Calculated properties

Compound, Symmetry, System, Functional, Shear modulus (Hill average) [GPa], Young's modulus (Hill average) [GPa], Poisson's ratio (Hill average), Longitudinal speed of sound in a polycrystal [km/s], Transverse speed of sound in a polycrystal [km/s], Elastic Debye temperature [K]
TaNbCN, No. 28, 2/2 superlattice, PET-OMat-S (machine-learned potential), 148.0, 382.8, 0.293, 6.697, 3.622, 540.5